DFT results

SnGeSi3 (R3m), Sb substituting for Sn (site 2 of 2), 1 in 6 | DFT-r2SCAN | a-axis length: 4.036 Å | lattice constant c: 49.59 Å | average distance from the impurity site to the 4 nearest atoms: 2.582 Å | relative change in volume per atom: -0.213 %
zinc-blende GaAs, Fe_Ga defect, 1 out of 16 | DFT-r2SCAN | a-axis length: 5.667 Å | average distance from the impurity site to the 4 nearest atoms: 2.427 Å | relative change in volume per atom: -0.101 %